| formula | symmetry | system | theory | remark | result |
|---|---|---|---|---|---|
| H-passivated Si(110) (initially one H per top-layer Si) with HCl added at a coverage of 0.8 nm⁻² | - | recoil ejection of SiH2 from the surface, kick along the outward normal to the group SiH2 as a whole, which has 2 Si-Si bonds to the surface and whose Si lies 1.36 Å below the highest atom, 1.25 nm² cell at 0 K | r²SCAN | on a coarse k-mesh that may miss the band edges | calculated energy gap of the slab prior to the recoil event 2.14 eV |
| bare Co(0001) | - | C atom (bonded to H, O and C, and to Co of the surface) of intact adsorbed butanal, coverage 1.19 per nm² | RPBE ΔSCF on r²SCAN+rVV10 geometries | its lab check passed, but had no case like this | C 1s core-level binding energy relative to E_F (calibrated against one experimental peak) 284.76 eV |
| hexagonal GeO2 | - | Si_Ge, charge 0, C2 symmetry, local vibrational mode: the 3rd highest of 10 | PBEsol at r²SCAN's lattice | its lab check passed, but had no case like this; may lie within the host's longitudinal optical band | harmonic wavenumber ν̃ 989 cm-1 |
| alpha-quartz SiO2 | P3_221 | (C_O–As_Si) defect complex, net spin 0 μB at charge -1 and 1 μB at charge -2, in a metastable form at charge -1 | r²SCAN | it has rearranged away from the named sites; one charge is never the lowest (negative U); the pair isn't bound at some charges; from an extrapolated curve; such values missed their lab check | ΔE_rel at q = -2, initial geometry q = -1 2.78 eV; Huang–Rhys factor on the q = -2 potential energy surface, starting from the q = -1 structure 93 |
| H transfer to the surface (SiHCl3* → SiCl3* + H*) on the Si-terminated NbSi2(10-12) slab with a preadsorbed F layer of 16.3 atoms nm⁻² | - | 1.53 nm² cell | harmonic transition-state theory on optB88-vdW//rev-vdW-DF2 | the same calculation in rev-vdW-DF2 missed its lab check on clean surfaces' barriers; the layer has a lower arrangement that the search missed; the barrier may be too high, as the path starts above the reactants' lowest state; the surface itself rearranges; the layer rearranges into a higher form than its reference, and a lower one may exist; may include a further rebuilding of the surface; may be too fast, as any rise to the separated fragments isn't counted | base-10 logarithm of the reaction probability per incident gas molecule at 300 °C, if not blocked by the layer -31.6 |
| melt-quenched amorphous InGaZnO4 (quench rate 3 K/ps) | - | Ga atom (bonded to 4 O at 1.82 to 1.86 Å) (the 3rd highest in coupling of 3 such), defect-free, quenched sample 6 | HSE06 on r²SCAN geometries | such values missed their lab check; a learned potential made the glass | ⁷¹Ga C_Q -8.8 MHz |
| the reaction Rh(acac)(cod)* → Rh(acac)* + cod* on Rh(211) precovered with 11.2 H per nm² | - | 1.78 nm² cell, acac: acetylacetonate, cod: 1,5-cyclooctadiene | harmonic transition-state theory on optB88-vdW//rev-vdW-DF2 | the same calculation in rev-vdW-DF2 missed its lab check on clean surfaces' barriers; a lower path may have been missed; only an estimate, as no saddle converged; may be too fast, as any rise to the separated fragments isn't counted | log10 of the forward rate constant in s⁻¹ at 200 °C 4.3; log10 of the forward rate constant in s⁻¹ at 300 °C 5.8; log10 of the forward rate constant in s⁻¹ at 400 °C 6.8; base-10 logarithm of the reaction probability per incident gas molecule at 300 °C, if not blocked by the layer 0.0 |
| baddeleyite (ZrO2) | - | Ru_Zr, charge -1, spin 1/2, about C1 symmetry, nucleus: Ru with 6 O at 1.99 to 2.23 Å, part of the defect and with the most spin | DD-PBE0 on HSE06 geometries | transition-metal guests' couplings missed their lab check; the orbital term is left out, and may be large | ¹⁰¹Ru Fermi-contact hyperfine parameter 72.5 MHz; dipolar hyperfine coupling T of ruthenium-101 (A∥ = a_iso + 2T) 29.3 MHz |
| surface reaction CHCHCHC* → CHCHCC* + H* over η2-CuAl(001) (Al/Cu termination, b < c < a setting) | - | - | harmonic transition-state theory on r²SCAN+rVV10//rev-vdW-DF2 | the same calculation in rev-vdW-DF2 missed its lab check on barriers | log10 of the forward rate constant in s⁻¹ at 200 °C -4.1; log10 of the forward rate constant in s⁻¹ at 300 °C -1.2; log10 of the forward rate constant in s⁻¹ at 400 °C 0.9; log10(k_rev/s⁻¹) at 300 °C, per site at unit coverages 4.4 |
| polar orthorhombic (Pca21) HfO2 with La on 12.5% of the cation sites and Mo on 6.25% of the cation sites | - | stress-free, one quasi-random Hf26La4Mo2O64 cell, single domain, axis 1 the long one and 3 along the polarization as counted from fluorite | HSE06 | not checked against measurements; uncertain, as one strain is very soft | piezoelectric coefficient d33 -15.8 pm/V; piezoelectric coefficient d31 -102.6 pm/V; piezoelectric coefficient d32 1.1 pm/V; piezoelectric coefficient d15 -59.0 pm/V; piezoelectric coefficient d24 8.2 pm/V |
| amorphous Ga2O3 | - | Ga atom (bonded to 4 O; to 5 O without the defect; 3.61 Å from the defect) at an O vacancy with one H 2.5 Å away (charge -1; as H on metal; the missing O was bonded to 3 Ga; the metals nearest to the vacant site are Ga at 1.1 Å, Ga at 1.6 Å, Ga at 2.5 Å, Ga at 3.1 Å and Ga at 3.4 Å) | HSE06 on r²SCAN geometries | such values missed their lab check; a learned potential made the glass; metals trap two of the electrons | ⁷¹Ga C_Q 11.5 MHz |
| zircon-type HfSiO4 | - | (H_i–La_Hf) defect complex, charge +2, spin 1, about C1 symmetry, nucleus: O with 1 Si at 1.64 Å and 1 Hf at 2.07 Å, 6.67 Å from the atom with the most spin | PBEsol on HSE06 geometries | the defect's images may have set the spin's place | ¹⁷O isotropic hyperfine coupling constant -19.8 MHz; A_dip(¹⁷O) (A∥ = A_iso + 2A_dip) -34.1 MHz; ¹⁷O quadrupole coupling constant -6.16 MHz; spin density integrated over the atom's Voronoi cell 0.427 electrons |
| Ta(CH3)Cl2* + NH* formation from Ta(CH3)(NH)Cl2* on the (10-11) plane of ε-TaN with a terminating N layer | - | - | harmonic transition-state theory on RPBE//rev-vdW-DF2 | the saddle has no imaginary mode on a rigid slab; the barrier may be far too high, as the path may not begin at the reactant's lowest pose | log10 of the forward rate constant in s⁻¹ at 200 °C 1.9; log10 of the forward rate constant in s⁻¹ at 300 °C 3.7; log10 of the forward rate constant in s⁻¹ at 400 °C 5.0; log10(k_rev/s⁻¹) at 300 °C, per site at unit coverages 4.2 |
| Ni2Al3 | P-3m1 | dissolved Zn, rich limits set by the pure elements or spontaneous vacancies, ignoring other compounds | r²SCAN | this method missed its lab check; this route is in doubt | activation energy for Ni-vacancy-mediated diffusion at equilibrium under Ni-rich conditions, referenced to the most stable site 6.52 eV; Ni-rich equilibrium activation enthalpy of diffusion via V_Al, with its most stable site as the zero of energy 2.95 eV; Al-rich equilibrium activation enthalpy of diffusion via V_Ni, with its most stable site as the zero of energy 3.35 eV; activation energy for Al-vacancy-mediated diffusion at equilibrium under Al-rich conditions, referenced to the most stable site 5.10 eV |
| reaction Si3H8* → SiH3SiH2* + SiH3* on Ru/Si-terminated CsCl-type RuSi(110) precovered with 2.1 tmm per nm² | - | 0.97 nm² cell, tmm: trimethylenemethane | harmonic transition-state theory on RPBE//rev-vdW-DF2 | an adsorbate has partly split; it may split as it lands; the barrier may be far too high, as the path may not begin at the reactant's lowest pose; the layer rearranges into a higher form than its reference, and a lower one may exist | log10 of the forward rate constant in s⁻¹ at 200 °C -2.8; log10 of the forward rate constant in s⁻¹ at 300 °C 0.1; log10 of the forward rate constant in s⁻¹ at 400 °C 2.3 |
| isolated Mg adatom on H-terminated 4H-SiC(0001) (one H per topmost Si) | - | unreacted with the surface | r²SCAN+rVV10 | this method missed its lab check | E_bind vs. free atom (> 0 if bound) 0.10 eV |